1. the reaction SiF3I* → SiF2I* + F* on Si-terminated TaSi2(10-12): rev-vdW-DF2 (remark: a lower path, on which other bonds change too, may exist) length of the breaking F-Si bond in the transition state 1.67 Å, magnitude of the imaginary frequency at the transition state in the rigid-slab approximation 121 cm⁻¹, total net Bader charge of the adsorbed species in the TS geometry -0.30 e, ZPVE correction to the forward barrier height -0.03 eV